First-principles data

## Hf2TiC3 (space group P-3m1), Nb substituting for Ti, 1 in 4
GGA-PBE results
substitution energy: 0.06 eV

## Al3NP2 (space group No. 21), C_{N}, 1 in every 4 substituted
GGA-PBEsol results
substitution energy: 2.91 eV

## chalcopyrite cadmium silicon diarsenide (space group No. 122), In_{Cd}, 1 in every 8 substituted
r²SCAN results
substitution energy: 0.83 eV

## NbCo3 (space group P63/mmc), W substituting for Nb, 1 in 6
rVV10 results
remark: doubtful: it includes the strain energy of another functional's geometry
substitution energy: 0.28 eV

## hafnium zirconate (space group No. 115), Bi_{Zr}, 1 in every 4 substituted
rev-vdW-DF2 results
remark: doubtful: it includes the strain energy of another functional's geometry
substitution energy: 8.21 eV

## In2Al2P3As (space group No. 25), Zn_{Al} (next to 4 P), 1 in every 8 substituted
GGA-PBE results
remark: doubtful
substitution energy: 1.28 eV

## WMoTe4 (space group P-6m2), Al substituting for Mo, 1 in 4
rev-vdW-DF2 results
remark: doubtful
substitution energy: 2.32 eV

## SnSi3 (space group R3m), Ga substituting for Sn, 1 in 7
PET-OMat-S (machine-learned potential) results
substitution energy: -0.29 eV

## zirconium trialuminide (space group No. 12), Ta_{Zr}, 1 in every 8 substituted
AM05 results
remark: doubtful: it includes the strain energy of another functional's geometry
substitution energy: 1.11 eV

## WNb3 (space group Pmmm), Ta substituting for Nb (site 2 of 3), under -0.8% of biaxial strain in the (100) plane ({110} on the underlying cubic axes), 1 in 24
r²SCAN results
substitution energy: 0.03 eV

## FeAu7 (space group No. 139), Cu_{Fe}, 1 in every 4 substituted
WC results
remark: doubtful: it includes the strain energy of another functional's geometry
substitution energy: -0.86 eV

## demicheleite-(Br) (BiSBr) (space group Pnma), Sn substituting for Bi, 1 in 8
SevenNet-0+D3(BJ) (machine-learned potential) results
substitution energy: 0.08 eV

## Nb4VC2N3 (space group P-6m2), Ti substituting for V, 1 in 4
TPSS results
remark: doubtful: it includes the strain energy of another functional's geometry
substitution energy: -0.17 eV

## B2S2Te (space group I41md), Sn substituting for B, 1 in 12
PBE+D3(BJ) results
remark: doubtful: it includes the strain energy of another functional's geometry
substitution energy: 1.66 eV

## beta-TaNO, P_{O}, 1 in every 8 substituted
SCAN results
remark: doubtful: it includes the strain energy of another functional's geometry
substitution energy: 8.10 eV

## Mo4SSe7 (space group No. 6), Sb_{Se} (site 5 of 7), 1 in every 14 substituted
PBE+D2 results
remark: doubtful: it includes the strain energy of another functional's geometry
substitution energy: 1.90 eV

## PtPdTe4 (space group No. 164), Br_{Te} (next to 3 Pt), 1 in every 16 substituted
GGA-PBEsol results
substitution energy: 0.44 eV

## Sn2S3Se (space group No. 44), P_{Se}, 1 in every 4 substituted
r²SCAN results
remark: doubtful: it includes the strain energy of another functional's geometry
substitution energy: 2.00 eV

## TaRu (space group No. 166), Sc_{Ta}, 1 in every 16 substituted
GGA-PBEsol results
substitution energy: -0.33 eV

## Ca4BiAs (space group I4mm), Ni substituting for As, 1 in 5
MACE-MPA-0 (machine-learned potential) results
substitution energy: 3.17 eV

## YScIn2N4 (space group No. 166), C_{N} (next to 3 In and 3 Sc), 1 in every 16 substituted
GGA-PBE results
substitution energy: 3.13 eV

## silicon monophosphide, Se_{P} (site 3 of 3) in a sheet, 1 in every 18 substituted
AM05 results
remark: doubtful: it includes the strain energy of another functional's geometry
substitution energy: 0.81 eV

## C15 ZrMo2 (space group No. 227), W_{Zr}, 1 in every 8 substituted
GGA-PBE results
substitution energy: 1.62 eV

## GeP, Se substituting for P (site 1 of 3) in a sheet, 1 in 18
r²SCAN+D3(BJ) results
remark: doubtful: it includes the strain energy of another functional's geometry
substitution energy: 0.74 eV

## Si3Ge9N16 (space group No. 1), Al_{Ge} (site 2 of 9), 1 in every 9 substituted
RPBE results
remark: doubtful: it includes the strain energy of another functional's geometry
substitution energy: -0.95 eV

## Mo2S3Se (space group No. 164), P_{S} (site 1 of 3), 1 in every 18 substituted
GGA-PBE results
remark: doubtful: it includes the strain energy of another functional's geometry
substitution energy: 1.62 eV

## Ga3AlO6 (space group R3), Cd substituting for Ga (site 2 of 3), 1 in 12
SevenNet-0 (machine-learned potential) results
substitution energy: 3.60 eV

## CrFeB4 (space group No. 187), Mn_{Fe}, 1 in every 4 substituted
RPBE results
remark: doubtful: it includes the strain energy of another functional's geometry
substitution energy: -0.33 eV

## Ru3CoNi4 (space group No. 10), Pt_{Ni} (next to 4 Ni and 8 Ru), 1 in every 16 substituted
r²SCAN results
remark: doubtful: it includes the strain energy of another functional's geometry
substitution energy: -0.08 eV

## L21 LuAu2In, Ga_{In}, 1 in every 8 substituted
GGA-PBE results
substitution energy: 0.17 eV

## SnGeBr2I2 (space group No. 10), Sb_{Sn}, 1 in every 4 substituted
r²SCAN results
remark: doubtful: it includes the strain energy of another functional's geometry
substitution energy: 1.95 eV

## Sc2InN3 (space group I4/mmm), C substituting for N (next to 4 In and 2 Sc), 1 in 15
SevenNet-0 (machine-learned potential) results
substitution energy: 2.29 eV